Calculations on Y2CoGeO6 (P21/c) (at 600 K) with r2SCAN+U yield a third- to second-order force ratio F3/F2 in percent at classical thermal displacements of 19, a percentage contribution of four-phonon processes to the scattering of heat-carrying phonons of 10 and a percentage of κ_lat carried by phonon coherences of 23.

Calculations on rhombohedral Bi₂S₂Te (No. 160) with r2SCAN and r2SCAN+rVV10 (remark: signs depend on the cell's orientation) yield a purely electronic Pockels coefficient r33 of -2.64 pm/V, a purely electronic Pockels coefficient r51 of -3.23 pm/V, a purely electronic Pockels coefficient r22 of -4.00 pm/V and a purely electronic Pockels coefficient r13 of -1.94 pm/V.